DFT results

- La$_2$V$_2$O$_7$ (lanthanum vanadium oxide) [Fd$\bar{3}$m]: PET-OMat-S (machine-learned potential) softest optical mode frequency at q = 0 (negative if unstable) -237.2 cm-1
- HgZn$_2$SeTe$_2$ [P3m1]: CHGNet 0.3.0 (machine-learned potential) (remark: doubtful: it relaxed to a cell whose proportions differ from the given one's by over 8%) softest optical mode frequency at q = 0 (negative if unstable) -65.96 cm-1
- intermetallic PtMg$_2$ [Fm$\bar{3}$m]: PET-OMat-S (machine-learned potential) softest optical mode frequency at q = 0 (negative if unstable) 187.9 cm-1
- InGaS2 [P-6m2], on the lattice of InGaSe2: PBE+D3 softest optical mode frequency at q = 0 (negative if unstable) -54.05 cm-1
- Ti2CoCu [P4/mmm]: PET-OMat-S (machine-learned potential) softest optical mode frequency at q = 0 (negative if unstable) 103.3 cm-1
- Ir2AgCuAl12 [P3m1]: PET-MAD-S 1.6 (machine-learned potential) softest optical mode frequency at q = 0 (negative if unstable) 43.25 cm-1
- hcp Y [P63/mmc], +2.4% biaxial strain in the (0001) plane: DFT (PBEsol) softest optical mode frequency at q = 0 (negative if unstable) 94.64 cm-1
- hcp Hf [P6$_3$/mmc], +0.75% biaxial strain in the (10-10) plane: DFT (PBE) softest optical mode frequency at q = 0 (negative if unstable) 84.99 cm-1
- B2 RuAl [Pm-3m], +2.4% biaxial strain in the (001) plane: revTPSS softest optical mode frequency at q = 0 (negative if unstable) 304.7 cm-1
- Ba2TaSnO6 [P4/mmm]: SevenNet-l3i5 (machine-learned potential) softest optical mode frequency at q = 0 (negative if unstable) -76.47 cm-1
- GeSb$_2$O$_6$ [P$\bar{3}$1m]: DFT (PBEsol) softest optical mode frequency at q = 0 (negative if unstable) 56.34 cm-1, mean high-frequency relative permittivity 5.315, long-wavelength refractive index n$_∞$ averaged over polarisation directions 2.305
- ScYAl2N4 [Pm]: PET-OMat-S (machine-learned potential) softest optical mode frequency at q = 0 (negative if unstable) 127.5 cm-1